Calculations on VB [I41/amd] with r2SCAN yield a mean Bader charge (V) of 1.08 e and a mean Bader charge (B) of -1.08 e.

With r2SCAN+rVV10, we obtain for AuBaRhSb₂ [No. 129] a mean Bader charge (Ba) of 1.28 e, a mean Bader charge (Rh) of -0.77 e, a mean Bader charge (Au) of -0.61 e and a mean Bader charge (Sb) of 0.05 e.

With r2SCAN+rVV10, we obtain for C₆H₄O₄N₂·2H₂O [No. 2] a mean Bader charge (C) of 0.98 e, a mean Bader charge (H) of 0.52 e, a mean Bader charge (O) of -1.25 e and a mean Bader charge (N) of -1.27 e.

Calculations on Ba₄Sb₄Si [No. 137] with r2SCAN+rVV10 yield a mean Bader charge (Ba) of 1.31 e, a mean Bader charge (Si) of -0.03 e and a mean Bader charge (Sb) of -1.30 e.

Calculations on Mn₄Nb₂O₉ [No. 9] with r2SCAN+U yield a mean Bader charge (Mn) of 1.55 e, a mean Bader charge (Nb) of 2.82 e and a mean Bader charge (O) of -1.32 e.

With r2SCAN, we obtain for NiRhS₄V [No. 74] a mean Bader charge (Ni) of 0.66 e, a mean Bader charge (Rh) of 0.60 e, a mean Bader charge (V) of 1.54 e and a mean Bader charge (S) of -0.70 e.

Calculations on Ca₃CeN₆Np₂ [No. 12] with r2SCAN yield a mean Bader charge (Ca) of 1.46 e, a mean Bader charge (Ce) of 1.95 e, a mean Bader charge (Np) of 2.08 e and a mean Bader charge (N) of -1.75 e.

Calculations on InO₉W₃ [No. 183] with r2SCAN+U yield a mean Bader charge (In) of 0.92 e, a mean Bader charge (W) of 3.18 e and a mean Bader charge (O) of -1.16 e.

Calculations on Cu₂P [No. 225] with r2SCAN yield a mean Bader charge (Cu) of 0.34 e and a mean Bader charge (P) of -0.68 e.

With r2SCAN, we obtain for Ir₃La₆P [No. 11] a mean Bader charge (La) of 1.32 e, a mean Bader charge (Ir) of -2.03 e and a mean Bader charge (P) of -1.80 e.

With r2SCAN, we obtain for BO₃PSr₃ [No. 194] a mean Bader charge (Sr) of 1.53 e, a mean Bader charge (B) of 2.40 e, a mean Bader charge (P) of -2.11 e and a mean Bader charge (O) of -1.63 e.

Calculations on MgZn₁₇Zr [No. 160] with r2SCAN yield a mean Bader charge (Mg) of 1.59 e, a mean Bader charge (Zr) of 1.42 e and a mean Bader charge (Zn) of -0.18 e.

Calculations on Mg3Ti2VN6 [P-1] with r2SCAN yield a mean Bader charge (Mg) of 1.72 e, a mean Bader charge (Ti) of 2.05 e, a mean Bader charge (V) of 1.88 e and a mean Bader charge (N) of -1.86 e.

With r2SCAN, we obtain for Ca₂Cu₅Si₃ [No. 72] a mean Bader charge (Ca) of 1.40 e, a mean Bader charge (Cu) of -0.38 e and a mean Bader charge (Si) of -0.29 e.

Calculations on ThCr2Si2-type Co₂Se₂Tl with r2SCAN yield a mean Bader charge (Tl) of 0.58 e, a mean Bader charge (Co) of 0.52 e and a mean Bader charge (Se) of -0.81 e.

Calculations on Cu₃LaNi₄O₁₂ [No. 204] with r2SCAN+U yield a mean Bader charge (La) of 2.16 e, a mean Bader charge (Cu) of 1.32 e, a mean Bader charge (Ni) of 1.47 e and a mean Bader charge (O) of -1.00 e.